ordered In0.8Ga0.2As [Imm2] (+2.25% shear deformation between [010] and [100]) was studied in r2SCAN, where its average nearest-neighbor distance equals 2.570 Å, its shortest Ga–neighbor distance in the first coordination shell equals 2.463 Å and its maximum first-shell bond length around gallium equals 2.521 Å.
AsNbO4 [Pmn2_1] was studied in HSE06@PBE, where its calculated E_gap equals 4.1 eV.
MgNi3O4 [R-3m] (-2.4% biaxial strain in the (11-20) plane) was studied in rigid-ion Morse (force field), where its E_strain equals 13.12 meV/atom and its avg. in-plane stress (+ = tension) equals -9.765 GPa.
TaMoSe4 [P2/m] was studied in rev-vdW-DF2, where its heat of formation equals -0.6 eV per atom.
Within PBE, B2 MgLa [Pm-3m] ((001) plane strained biaxially by -1%) is found to have a density of states N(E) averaged over approximately E_F ± 0.2 eV of 1.063 states/eV per atom, an average band velocity magnitude at E_F of 3.505 10⁵ m/s, an E_strain of 0.877 meV/atom and an avg. in-plane stress (+ = tension) of -0.443 GPa.
Within optB88-vdW, Ca4AlGa3Si4H4 [P3m1] (remark: doubtful: it includes the strain energy of another functional's geometry) is found to have a heat of formation of -0.5 eV per atom.
Within PBEsol, YAl5N6 [P2/m] is found to have a calculated direct gap E_g,dir of 1.852 eV.
KSrZrNbO6 [P4/nmm] ((001) plane strained biaxially by +1.5%) was studied in PBEsol, where its V/N equals 14 A^3/atom.